Calculated properties

Task: estimate the binary-encounter-Bethe (BEB) theory on Hartree-Fock orbitals with an ωB97M-V threshold result for gaseous Y(allyl)3 (name: tris(allyl)yttrium) (remark: not checked against measurements).
Answer: total electron-impact ionization cross section at 8 eV 0.124 Å², total electron-impact ionization cross section at 10 eV 1.58 Å², total electron-impact ionization cross section at 12 eV 3.03 Å², total electron-impact ionization cross section at 15 eV 5.75 Å², total electron-impact ionization cross section at 20 eV 11.2 Å² and total electron-impact ionization cross section at 30 eV 19.2 Å²

Q: What does binary-encounter-Bethe (BEB) theory on G0W0 levels//ωB97X-D3(BJ) give for gaseous YF2 (name: yttrium difluoride) (remark: not checked against measurements)?
A: The total electron-impact ionization cross section at 8 eV is 0.444 Å², the total electron-impact ionization cross section at 10 eV is 1.02 Å², the total electron-impact ionization cross section at 12 eV is 1.46 Å², the total electron-impact ionization cross section at 15 eV is 2.06 Å², the total electron-impact ionization cross section at 20 eV is 3.42 Å² and the total electron-impact ionization cross section at 30 eV is 5.05 Å².

Q: What does binary-encounter-Bethe (BEB) theory on G0W0 levels//ωB97X-D3(BJ) give for gaseous Cr(CO)4(PMe3) (name: tetracarbonyl(trimethylphosphine)chromium) (remark: not checked against measurements)?
A: The total electron-impact ionization cross section at 8 eV is 0.297 Å², the total electron-impact ionization cross section at 10 eV is 1.07 Å², the total electron-impact ionization cross section at 12 eV is 2.01 Å², the total electron-impact ionization cross section at 15 eV is 3.98 Å², the total electron-impact ionization cross section at 20 eV is 10.1 Å² and the total electron-impact ionization cross section at 30 eV is 19.5 Å².

Task: estimate the binary-encounter-Bethe (BEB) theory on G0W0 levels//ωB97X-D3(BJ) result for gaseous TaCl3 (name: tantalum trichloride) (remark: not checked against measurements; a ground state's spin is unsure; spin-contaminated).
Answer: total electron-impact ionization cross section at 8 eV 0.115 Å², total electron-impact ionization cross section at 10 eV 0.645 Å², total electron-impact ionization cross section at 12 eV 1.11 Å², total electron-impact ionization cross section at 15 eV 2.95 Å², total electron-impact ionization cross section at 20 eV 6.77 Å² and total electron-impact ionization cross section at 30 eV 11.4 Å²

Task: estimate the binary-encounter-Bethe (BEB) theory on G0W0 levels//ωB97X-D3(BJ) result for gaseous Si(NHMe) (name: (methylamido)silicon) (remark: not checked against measurements).
Answer: total electron-impact ionization cross section at 8 eV 0.316 Å², total electron-impact ionization cross section at 10 eV 0.833 Å², total electron-impact ionization cross section at 12 eV 1.64 Å², total electron-impact ionization cross section at 15 eV 2.88 Å², total electron-impact ionization cross section at 20 eV 4.99 Å² and total electron-impact ionization cross section at 30 eV 7.71 Å²

Task: estimate the binary-encounter-Bethe (BEB) theory on G0W0 levels//ωB97X-D3(BJ) result for gaseous Ti(SH) (name: (sulfanyl)titanium) (remark: not checked against measurements).
Answer: total electron-impact ionization cross section at 8 eV 0.262 Å², total electron-impact ionization cross section at 10 eV 1.07 Å², total electron-impact ionization cross section at 12 eV 2.33 Å², total electron-impact ionization cross section at 15 eV 4.06 Å², total electron-impact ionization cross section at 20 eV 6.23 Å² and total electron-impact ionization cross section at 30 eV 8.62 Å²

Q: What does binary-encounter-Bethe (BEB) theory on G0W0 levels//ωB97X-D3(BJ) give for gaseous Ir(MeCp)2 (name: bis(methylcyclopentadienyl)iridium) (remark: not checked against measurements)?
A: The total electron-impact ionization cross section at 8 eV is 1.23 Å², the total electron-impact ionization cross section at 10 eV is 3.41 Å², the total electron-impact ionization cross section at 12 eV is 5.89 Å², the total electron-impact ionization cross section at 15 eV is 10.5 Å², the total electron-impact ionization cross section at 20 eV is 19.0 Å² and the total electron-impact ionization cross section at 30 eV is 30.6 Å².

Q: What does binary-encounter-Bethe (BEB) theory on G0W0 levels//ωB97X-D3(BJ) give for gaseous Si(NH2) (name: amidosilicon) (remark: not checked against measurements)?
A: The total electron-impact ionization cross section at 8 eV is 0.264 Å², the total electron-impact ionization cross section at 10 eV is 0.770 Å², the total electron-impact ionization cross section at 12 eV is 1.42 Å², the total electron-impact ionization cross section at 15 eV is 2.53 Å², the total electron-impact ionization cross section at 20 eV is 4.02 Å² and the total electron-impact ionization cross section at 30 eV is 5.83 Å².

Q: What does binary-encounter-Bethe (BEB) theory on Hartree-Fock orbitals with an ωB97M-V threshold give for gaseous CuCp(C2Me2) (name: (2-butyne)(cyclopentadienyl)copper) (remark: not checked against measurements)?
A: The total electron-impact ionization cross section at 8 eV is 0.356 Å² and the total electron-impact ionization cross section at 10 eV is 1.29 Å².

Task: estimate the binary-encounter-Bethe (BEB) theory on Hartree-Fock orbitals with an ωB97M-V threshold result for gaseous AsH2(NiPr2) (name: (diisopropylamino)arsine) (remark: not checked against measurements).
Answer: total electron-impact ionization cross section at 8 eV 0.0213 Å², total electron-impact ionization cross section at 10 eV 0.459 Å², total electron-impact ionization cross section at 12 eV 1.19 Å², total electron-impact ionization cross section at 15 eV 3.10 Å², total electron-impact ionization cross section at 20 eV 8.06 Å² and total electron-impact ionization cross section at 30 eV 15.4 Å²

Q: What does binary-encounter-Bethe (BEB) theory on G0W0 levels//ωB97X-D3(BJ) give for gaseous Mo(CO)(PMe3) (name: carbonyl(trimethylphosphine)molybdenum) (remark: not checked against measurements)?
A: The total electron-impact ionization cross section at 8 eV is 1.45 Å², the total electron-impact ionization cross section at 10 eV is 3.16 Å², the total electron-impact ionization cross section at 12 eV is 4.83 Å², the total electron-impact ionization cross section at 15 eV is 7.96 Å², the total electron-impact ionization cross section at 20 eV is 13.6 Å² and the total electron-impact ionization cross section at 30 eV is 20.8 Å².

Q: What does binary-encounter-Bethe (BEB) theory on G0W0 levels//ωB97X-D3(BJ) give for gaseous MgH(NiPr2) (name: (diisopropylamido)hydridomagnesium) (remark: not checked against measurements)?
A: The total electron-impact ionization cross section at 8 eV is 0.0942 Å², the total electron-impact ionization cross section at 10 eV is 0.581 Å², the total electron-impact ionization cross section at 12 eV is 1.51 Å², the total electron-impact ionization cross section at 15 eV is 4.13 Å², the total electron-impact ionization cross section at 20 eV is 9.56 Å² and the total electron-impact ionization cross section at 30 eV is 17.1 Å².

Task: estimate the binary-encounter-Bethe (BEB) theory on G0W0 levels//ωB97X-D3(BJ) result for gaseous Al(NEtMe)2 (name: bis(ethylmethylamido)aluminium) (remark: not checked against measurements).
Answer: total electron-impact ionization cross section at 8 eV 0.0839 Å², total electron-impact ionization cross section at 10 eV 0.991 Å², total electron-impact ionization cross section at 12 eV 2.04 Å², total electron-impact ionization cross section at 15 eV 4.75 Å², total electron-impact ionization cross section at 20 eV 10.7 Å² and total electron-impact ionization cross section at 30 eV 19.1 Å²

Task: estimate the binary-encounter-Bethe (BEB) theory on G0W0 levels//ωB97X-D3(BJ) result for gaseous RhCp(chd) (name: (1,3-cyclohexadiene)(cyclopentadienyl)rhodium) (remark: not checked against measurements).
Answer: total electron-impact ionization cross section at 8 eV 0.192 Å², total electron-impact ionization cross section at 10 eV 1.68 Å², total electron-impact ionization cross section at 12 eV 3.83 Å², total electron-impact ionization cross section at 15 eV 8.09 Å², total electron-impact ionization cross section at 20 eV 15.7 Å² and total electron-impact ionization cross section at 30 eV 26.3 Å²

Task: estimate the binary-encounter-Bethe (BEB) theory on G0W0 levels//ωB97X-D3(BJ) result for gaseous Ru(CO)3(NMe3) (name: tricarbonyl(trimethylamine)ruthenium) (remark: not checked against measurements).
Answer: total electron-impact ionization cross section at 8 eV 0.216 Å², total electron-impact ionization cross section at 10 eV 1.31 Å², total electron-impact ionization cross section at 12 eV 2.54 Å², total electron-impact ionization cross section at 15 eV 4.49 Å², total electron-impact ionization cross section at 20 eV 9.97 Å² and total electron-impact ionization cross section at 30 eV 18.3 Å²

Task: estimate the binary-encounter-Bethe (BEB) theory on G0W0 levels//ωB97X-D3(BJ) result for gaseous InMe(NHtBu) (name: (tert-butylamido)(methyl)indium) (remark: not checked against measurements).
Answer: total electron-impact ionization cross section at 8 eV 0.148 Å², total electron-impact ionization cross section at 10 eV 0.836 Å², total electron-impact ionization cross section at 12 eV 1.73 Å², total electron-impact ionization cross section at 15 eV 4.12 Å², total electron-impact ionization cross section at 20 eV 9.13 Å² and total electron-impact ionization cross section at 30 eV 16.1 Å²